IrPb [P63/mmc, hexagonal]; r2SCAN; bulk modulus K 144 GPa
silyl bromide [P21/c, monoclinic]; r2SCAN+D4; magnetic moment 0.0 μB/atom